formula; case; method; remark; shortest Si-Ru distance from the solute [Å]; shortest Si-Ti distance from the solute [Å]; Hirshfeld-partitioned magnetic moment of solute Si [μB]; Voronoi volume of the Si solute [Å³]
Si at the coincidence interface of Ru(0001) with Ti(0001); most stable site, one solute atom per 1.01 nm², matched at 16:13 surface cells, rotated by 13.9°, Ti strained by 2.2% and 2.2%; r²SCAN; "an idealized interface, with no sites tried inside the Ti; a lower structure may exist"; 2.40; 2.47; 0.00; 13.1